Simulation summary

crystal & symmetry & case & functional & remark & result \\
\hline
Ga$_{3}$AlP$_{4}$ & P$\bar{4}$3m, cubic & lead replacing gallium (PbGa), ordered phase of the alloy & hybrid DFT (HSE06) & - & nearest-neighbour distance d$_{NN}$ of Pb (neighbour: P), charge +1 2.54 Å; Pb off-site displacement, q = +1 0.00 Å; nearest-neighbour distance d$_{NN}$ of Pb (neighbour: P), charge -1 2.70 Å; Pb off-site displacement, q = -1 0.32 Å \\
V_O near the a-Al$_{2}$O$_{3}$/β-Ga$_{2}$O$_{3}$($\bar{2}$01) interface & - & 3.7 Å deep in the a-Al$_{2}$O$_{3}$ layer measured from interface 1, bonded to 3 Al & TASK & one site in one model; a metastable level in HSE06; the same calculation in HSE06 missed its lab check & ε(+1/0) above the β-Ga$_{2}$O$_{3}$ valence band maximum 3.66 eV \\
amorphous 2:3:1 indium-gallium-zinc oxide & - & O atom (neighbours Zn at 1.92 Å (which has 4 O), Ga at 1.95 Å (4 O), In at 2.19 Å (5 O), In at 2.46 Å (6 O); 2.85 Å from the defect) at an O vacancy (charge 0; the missing O was bonded to 1 In and 2 Ga; nearest metals Ga at 1.6 Å, In at 1.7 Å, Ga at 2.2 Å, Zn at 2.9 Å and In at 3.1 Å), spectrum broadened by 1 eV, photon energies calibrated using the experimental ZnO peak & r2SCAN with half a core hole & not checked against measurements; a learned potential made the glass & O K-edge absorption cross section at the 1st of 3 peaks 1.36 Mb; peak absorption cross section at the oxygen K edge (2nd peak out of 3) 0.98 Mb; O K-edge XANES peak cross-section (peak 3 of 3) 0.89 Mb \\
interstitial H atom beneath the Mo$_{3}$Si(110) surface with Si termination & - & 10.3 H/nm² adlayer (7 per cell), weakest-bound atom placed in its most stable position 2.15 to 4.3 Å beneath the surface, all others adsorbed & r2SCAN+rVV10 on rescaled rev-vdW-DF2 geometries & the same calculation in rev-vdW-DF2 missed its lab check on pure metals & energy relative to the H adatom 1.16 eV \\
Ru(0001) with a quarter monolayer of atomic oxygen adsorbed at hcp hollows in a (2×2) arrangement & - & surface Ru atom (bonded to 9 Ru, and to Br and Ti of the adsorbate; 1.2 Å below the adsorbate-free surface's top heavy atom) beside intact adsorbed TiBr4, surface concentration Γ = 0.99 nm⁻² & r2SCAN ΔSCF on r2SCAN+rVV10 geometries & its lab check passed, but had no case like this; partly dissociated, with a bond stretched by over 18%; at best metastable, as a reacted form is lower; a bond of the surface opens & Ru 3d5/2 BE (vs. E$_{F}$, one-point calibration to experiment) 279.76 eV; Ru 3d5/2 relative binding energy (substrate line set to zero) -0.23 eV; Ru 3d5/2 XPS shift due to initial-state effects, measured from the substrate's own peak -0.22 eV; core-hole screening contribution to the Ru 3d5/2 BE shift relative to the substrate signal -0.01 eV \\
the reaction cyclo[CH(SiI3)CHCHCHCH]* → (Cp)* + SiI3* on Si-terminated Mo5Si3(110) & - & - & RPBE//rev-vdW-DF2 & the barrier may be far too high, as the path may not begin at the reactant's lowest pose; DFT didn't follow the whole path & intrinsic activation energy of the surface step, from the adsorbed reactant 0.76 eV; transition-state energy relative to the gas-phase reactant 0.53 eV \\
amorphous In-Ga-Zn oxide (In:Ga:Zn = 5:1:6) & - & Ga atom (neighbours O at 1.83, 1.86 and 1.88 Å; H at 1.57 Å; nearest metal In at 3.05 Å; 1.57 Å from the defect) at an O vacancy with one H 3.2 Å away (charge -1; as H on metal; the missing O was bonded to 1 In, 1 Ga and 1 Zn; the metals nearest to the vacant site are In at 1.7 Å, In at 2.0 Å, In at 2.3 Å, Zn at 2.3 Å and Zn at 3.7 Å) & DFT (r2SCAN) & not checked against measurements; a learned potential made the glass; the structure isn't a minimum in HSE06; metals trap two of the electrons, and in HSE06 such forms are almost never as stable as charge +1; without the cell's charged background, about 0.2 eV higher per unit of positive charge; with the core hole its sign may differ & initial-state chemical shift of the Ga 1s binding energy from its mean in the defect-free film 0.16 eV; initial-state Ga 1s core-level binding energy shift relative to the same atom in the defect-free structure 0.28 eV \\
a-InZnO (In:Zn = 1:3) & - & O atom (neighbours Zn at 1.91 Å (which has 4 O), Zn at 1.93 Å (4 O), Zn at 1.93 Å (4 O), Zn at 2.46 Å (5 O); 3.02 Å from the defect) at interstitial H (charge -1; as H on metal; nearest metals Zn at 1.6 Å, Zn at 1.7 Å, Zn at 2.8 Å, Zn at 3.1 Å and Zn at 3.2 Å) & DFT (r2SCAN) & not checked against measurements; a learned potential made the glass; usually not the lowest form at this charge; includes a lasting rearrangement of the glass; without the cell's charged background, about 0.2 eV higher per unit of positive charge; with the core hole its sign may differ & initial-state chemical shift of the O 1s binding energy from its mean in the defect-free film -0.27 eV; initial-state O 1s core-level binding energy shift relative to the same atom in the defect-free structure -0.83 eV \\
Zr & P63/mmc & dissolved Pd & PBEsol on r2SCAN geometries & the same calculation in r2SCAN missed its lab check on differences between solutes & equilibrium vacancy-mechanism diffusion activation energy Q, measured from its lowest-energy site 2.93 eV \\
hydroxylated ($\bar{1}$11) surface of monoclinic HfO$_{2}$ with 2.3 terminal and 2.3 bridging OH groups per nm² & - & surface O atom (bonded to 3 Hf, and to V of the adsorbate; 1.3 Å below the adsorbate-free surface's top heavy atom) beside the adsorbed product of the step O-H* + VOCl3 → O-VOCl2* + HCl, surface concentration Γ = 0.76 nm⁻² & r2SCAN on r2SCAN+rVV10 geometries & the product may have lower forms & Bader effective charge of oxygen in the ground state -1.28 e; Bader charge on O in the core-hole state, including the charge of the hole -0.82 e \\
isolated Mg adatom at a close-packed step edge of Cu(100) & - & - & transition-state theory on RPBE with r2SCAN+rVV10's prefactor & the same calculation in r2SCAN+rVV10 missed its lab check on barriers; the prefactor is assumed, and may be tenfold off & rate constant k(25 °C) per path for descent of the step by the exchange mechanism 18000 s⁻¹; rate constant k(100 °C) per path for descent of the step by the exchange mechanism 880000 s⁻¹; rate constant k(250 °C) per path for descent of the step by the exchange mechanism 7.2e+07 s⁻¹; rate constant k(400 °C) per path for descent of the step by the exchange mechanism 8.3e+08 s⁻¹ \\
reaction Al(acac)I* → Al(acac)* + I* on Al/Cu-terminated θ-CuAl2(101) & - & acac: acetylacetonate & r2SCAN+rVV10//rev-vdW-DF2 & this method puts whole depositions too far uphill & surface reaction energy ΔE, each adsorbate in its own cell 0.25 eV \\
the reaction Rh(EtCp)(cod)* → Rh(cyclo[C(CHCH3)CHCHCHCH])(cod)* + H* on Rh(111) & - & cod: 1,5-cyclooctadiene & harmonic transition-state theory on rev-vdW-DF2 & this method missed its lab check on barriers; an adsorbate's ring lies on the surface, and has nearly left its metal & log10 k$_{b}$ (s⁻¹ per site, unit coverages) at 300 °C -5.6 \\
Cl dopant at the O site of amorphous In-Ga-O with cation ratio In:Ga = 1:5 & - & mean of the values at the individual sites & HISS & a learned potential made the glass; not checked against measurements; a lower hop is often missed; one hop doesn't show how mobile it is; the sites that gave a value needn't be typical & lowest E$_{m}$ for one Cl hop, q = +1 2.27 eV \\
a-SiO$_{2}$ (1.4 free OH nm⁻²) & - & etch step (*O)3Si(OH) + HF(g) → (*O)3SiF + H2O(g) (HF replacing OH), reacting Si initially has O nearest neighbors at 1.62, 1.64, 1.64 and 1.66 Å and loses its bond to the one at 1.62 Å, 1.45 nm² cell & transition-state theory on r2SCAN+rVV10 & this method missed its lab check on barriers; one patch of a glass that a learned potential made; one site of one small amorphous model; other bonds change too; the surface is metastable, as it has a lower form & log10 of the rate constant in s⁻¹ for reaction from the adsorbed state at 25 °C -7.4; log10 of the rate constant in s⁻¹ for reaction from the adsorbed state at 250 °C 0.9; log10 of the rate constant in s⁻¹ for reaction from the adsorbed state at 600 °C 5.3 \\
gas-phase reaction of Co(CH$_{2}$CHCH$_{2}$)(CO)$_{2}$ with CH$_{4}$ giving the oxidative-addition product CoH(CH$_{2}$CHCH$_{2}$)(CH$_{3}$)(CO)$_{2}$ & - & - & transition-state theory with Eckart tunneling on PW6B95-D3(BJ)//ωB97X-D3(BJ) & the same calculation in ωB97M-V missed its lab check on rates; may be far slower at low pressure & log10 k$_{HPL}$ at 100 °C (k in cm³/molecule/s) -33.2; log10 k$_{HPL}$ at 200 °C (k in cm³/molecule/s) -29.0; log10 k$_{HPL}$ at 300 °C (k in cm³/molecule/s) -26.2; log10 k$_{HPL}$ at 400 °C (k in cm³/molecule/s) -24.2 \\
clean Mo(110) surface & - & reacted AlH3(NMe3) (split into C3H11AlN (on Mo) and H (on Mo)), surface concentration Γ = 0.89 nm⁻² & r2SCAN on r2SCAN+rVV10 geometries & other products may be lower & Φ (with adsorbate) 2.65 eV \\
amorphous Si$_{3}$N$_{4}$ with 4.3 NH$_{2}$/nm² and 4.3 NH/nm² & - & band of the antisymmetric N-H stretch of NH2 bonded to Si (the lower in wavenumber of 2 such; one mode per cell) at the reacting site before the step N-H* + HfCl4 → N-HfCl3* + HCl, slab model with a cell area of 1.2 nm² & rev-vdW-DF2 & one small patch, and a learned potential made the glass & average interatomic distance in the bonds that stretch 1.024 Å \\
monoclinic P21/c HfO$_{2}$ (001) sandwiched between Ta-terminated TaN(111) electrodes under short-circuit conditions & - & 8 cation planes thick, clamped to the polar phase's lattice, twofold axis a along the polar phase's long axis, rock-salt TaN strained to fit the film, abrupt single-domain model, planes counted from an interface, mean of both sides & r2SCAN+rVV10 & not checked against measurements & g(E$_{F}$) for cation layer 1 0.16 per eV per cation; g(E$_{F}$) for cation layer 2 0.00685 per eV per cation; g(E$_{F}$) for cation layer 3 0.00064 per eV per cation; g(E$_{F}$) for cation layer 4 6.25e-05 per eV per cation \\
tetragonal STO & I4/mcm, tetragonal & iridium replacing titanium (IrTi), spin state with total moment 2 μB for defect charge +1 and 1 μB for defect charge 0 & DD-r2SCAN & depends on the cell's size; may include a distortion of the host itself; such values missed their lab check & Franck–Condon energy E$_{FC}$ in final charge state +1, from the ground-state geometry of initial charge state 0 0.87 eV; S (q = +1, from the q = 0 geometry) 16; ħΩ (charge +1, +1/0 configuration coordinate) 45 meV; Franck–Condon energy E$_{FC}$ in final charge state 0, from the ground-state geometry of initial charge state +1 0.89 eV; S (q = 0, from the q = +1 geometry) 16; ħΩ (charge 0, +1/0 configuration coordinate) 46 meV \\
bare W(110) & - & C atom (bonded to H and 2 C, and to 2 W of the surface) of intact adsorbed Ru(EtCp)2, coverage 0.88 per nm² & r2SCAN on r2SCAN+rVV10 geometries & partly dissociated, with a bond stretched by over 18% & Bader effective charge of carbon in the ground state -0.33 e \\
a 2-atom Au cluster on monolayer 1T-SnS2 & - & lowest form found, unreacted with the surface & DFT-PBEsol & the same calculation in r2SCAN+rVV10 missed its lab check & energy per atom relative to the bulk metal 1.60 eV; binding energy per atom relative to free atoms (positive = bound) 2.13 eV \\
Si dangling bond (backed by three O) with added Cl near the interface of SiO2 on Si0.5Ge0.5(001) strained to Si & - & z = 3.2 Å into amorphous SiO$_{2}$, with z = 0 at interface 2 & HISS & one site in one model; the site was built around H, so may be tight; a lower structure may be missing; not checked against measurements & energy change upon passivation, with atoms supplied by or released as Cl$_{2}$ molecules and the Fermi energy at the center of the Si$_{0.5}$Ge$_{0.5}$ bandgap (negative when exothermic) -3.75 eV; passivation reaction energy (negative if exothermic) from HCl, releasing 1/2 H$_{2}$, Fermi level at mid-gap of Si$_{0.5}$Ge$_{0.5}$ -2.73 eV \\
Bi$_{3}$SbTe$_{6}$ & R$\bar{3}$m, rhombohedral & hydrogen in an interstitial position (H$_{i}$), chemically ordered alloy, growth conditions giving the lowest formation energy, Δμ(H) = -0.71 eV with respect to elemental H & r2SCAN+rVV10 with HSE06 band edges & a lower state may be missing; not checked against measurements & formation energy E$_{f}$ of the defect with charge +1 for a Fermi level at the top of the valence band 1.18 eV; formation energy E$_{f}$ of the defect with charge 0 for a Fermi level at the top of the valence band 1.85 eV; formation energy E$_{f}$ of the defect with charge -1 for a Fermi level at the top of the valence band 2.10 eV; energy of defect formation with the Fermi level at the gap centre 1.53 eV \\